Task: estimate the transition-state theory on optB88-vdW//r²SCAN+rVV10 result for Ge2H6 adsorbed on bare Si0.5Ge0.5(100) slab whose surface dimers are buckled with p(2×2) periodicity (1.22 nm² periodic slab, gas held at 10 Pa) (remark: not checked against measurements; one random arrangement of the alloy).
Answer: log10 of the equilibrium fractional coverage by the intact molecule, ignoring reactions (250 °C) -6.0

Task: estimate the transition-state theory on rev-vdW-DF2//r²SCAN+rVV10 result for MoO2Cl2 adsorbed on a full inhibitor layer of trimethylamine (bound by NMe3 → C3H8N* + ½ H2; 3.3 per nm²) on bare Mo(110) (1.54 nm² cell, gas at 10 Pa) (remark: not checked against measurements; with estimated vibrations).
Answer: log10 of the equilibrium fractional coverage by the intact molecule, ignoring reactions (400 °C) 0.0

Task: estimate the transition-state theory on optB88-vdW//r²SCAN+rVV10 result for tetraisopropoxohafnium adsorbed on a full inhibitor layer of butanethiol (bound by BuSH → C4H9S* + ½ H2; 6.1 per nm²) on bare (111) face of copper (1.48 nm² periodic slab, gas held at 10 Pa) (remark: not checked against measurements; with estimated vibrations).
Answer: log10 of the equilibrium fractional coverage by the intact molecule, ignoring reactions (250 °C) -7.0

Task: estimate the transition-state theory on r²SCAN+rVV10 result for (tert-butyl)phosphine adsorbed on methylated amorphous SiO2 as a model for SiOCH, with 2.8 Si–CH3 nm⁻² and 1.4 OH nm⁻² (1.45 nm² periodic slab, gas held at 10 Pa) (remark: not checked against measurements; one patch of a glass that a learned potential made; the slab may have a lower form).
Answer: log10 of the equilibrium fractional coverage by the intact molecule, ignoring reactions (250 °C) -7.0

Task: estimate the transition-state theory on rev-vdW-DF2//r²SCAN+rVV10 result for MoCl5 adsorbed on a full inhibitor layer of trimethoxy(phenyl)silane (bound by SiPh(OMe)3 → SiC8H11O2* + CH3O*; 1.1 per nm²) on TiN(100) (clean surface) (1.78 nm² periodic slab, gas held at 10 Pa) (remark: not checked against measurements; its electronic state is in doubt; with estimated vibrations).
Answer: log10 of the equilibrium fractional coverage by the intact molecule, ignoring reactions (400 °C) 0.0

Q: What does transition-state theory on r²SCAN+rVV10 give for bis(tert-butylimido)bis(dimethylamido)molybdenum adsorbed on a full inhibitor layer of acetylacetone (enol) (bound by Hacac + NH2* → C5H7O2* + NH3; 3.4 per nm²) on amorphous Si3N4 with 4.3 NH2 and 4.3 NH per nm² (1.16 nm² cell, gas at 10 Pa) (remark: not checked against measurements; crowded by its periodic images; one patch of a glass that a learned potential made; the slab has a lower form; with estimated vibrations)?
A: The log10 of the equilibrium fractional coverage by the intact molecule, ignoring reactions (250 °C) is -8.4.

Task: estimate the transition-state theory on optB88-vdW//r²SCAN+rVV10 result for MoO2Cl2 adsorbed on a full inhibitor layer of iodoethane (bound by EtI + H* → C2H5* + HI; 4.5 per nm²), less one molecule per cell, on a-Al2O3 with an OH site density of 7.2 sites/nm² (1.11 nm² periodic slab, gas held at 10 Pa) (remark: not checked against measurements; one patch of a glass that a learned potential made; the slab has a lower form; with estimated vibrations).
Answer: log10 of the equilibrium fractional coverage by the intact molecule, ignoring reactions (400 °C) -5.8

Task: estimate the transition-state theory on r²SCAN+rVV10 result for bis(cyclopentadienyl)dimethylhafnium adsorbed on AlN(0001) fully covered by NH2 and NH3 in a 3:1 ratio, one per top Al site (1.00 nm² periodic slab, gas held at 10 Pa) (remark: not checked against measurements; the polar slab has an unscreened field).
Answer: log10 of the equilibrium fractional coverage by the intact molecule, ignoring reactions (250 °C) -7.6